First-principles data

ZnCu3W2 (P4/mmm, no. 123) by r2SCAN meta-GGA → formation energy from the elements 0.22 eV/atom